rev-vdW-DF2 predicts that Si(CH$_{3}$)$_{3}$(OH)(ads) on Ru(0001) has a nearest surface Ru distance from adsorbate O of 2.23 Å, a d$_{max}$(C-Si) within the adsorbate of 1.87 Å and a d(Si–O) in the adsorbate of 1.72 Å.